DFT results

Si dangling bond (three Si back bonds) near the interface of HfO$_{2}$/SiO$_{2}$/Si(001), 0.6 Å into the Si from interface 4, the lower (001) face of Si against SiO2, total charge 0, reaction: Si-H + H2O → Si-OH + H2 by r2SCAN+rVV10 (remark: one path at one site in one model; an end point may not be fully relaxed; the products have a lower arrangement; not checked against measurements) => E$_{FS}$ relative to isolated neutral passivated site + H$_{2}$O(g) -0.16 eV
Si dangling bond with two Ge back bonds and one O back bond near the interface between a HfO$_{2}$/SiO$_{2}$ stack and Si$_{0.75}$Ge$_{0.25}$(001) strained to the Si lattice constant, 0.4 Å into the Si0.75Ge0.25 from interface 4, the lower (001) face of Si0.75Ge0.25 against SiO2, total charge 0, reaction: among the atoms of Si-Cl + H2O, a step that breaks Si-Cl and forms Si-O, Hf-Cl and Cl-H by r2SCAN (remark: one path at one site in one model; not checked against measurements) => E$_{FS}$ relative to isolated neutral passivated site + H$_{2}$O(g) -0.86 eV
As_2O≡Ga• centre near the interface of Al$_{2}$O$_{3}$ on cation-terminated In$_{0.5}$Ga$_{0.5}$As(001), 0.5 Å into the In0.5Ga0.5As from interface 2, the lower cation-terminated (001) face of In0.5Ga0.5As against Al2O3, total charge 0, reaction: Ga-H + H2O → Ga-OH + H2 by HSE06 (remark: one path at one site in one model; an end point may not be fully relaxed; the path dips below its end; the products have a lower arrangement; not checked against measurements) => E$_{FS}$ relative to isolated neutral passivated site + H$_{2}$O(g) 0.15 eV
interface between Si$_{4}$O$_{5}$N$_{2}$ and Si(001), Si dangling bond (backed by three Si, a model of the Pb1 centre) near the interface, 1.0 Å into the Si from interface 2, total charge 0, reaction: Si-H + H2O → Si-OH + H2 by r2SCAN (remark: one path at one site in one model; the bonds that change differ from those named; the products have a lower arrangement; not checked against measurements) => E$_{FS}$ relative to isolated neutral passivated site + H$_{2}$O(g) 0.35 eV
near-interface Ga dangling bond with three N back-bonds at Al$_{2}$O$_{3}$/Al$_{0.25}$Ga$_{0.75}$N(0001), 0.9 Å into the Al0.25Ga0.75N from interface 1, the Ga face, (0001), of Al0.25Ga0.75N against Al2O3, total charge 0, reaction: Ga-H + H2O → Ga-OH + H2 by r2SCAN+rVV10 (remark: one path at one site in one model; the products have a lower arrangement; not checked against measurements) => E$_{FS}$ relative to isolated neutral passivated site + H$_{2}$O(g) 0.13 eV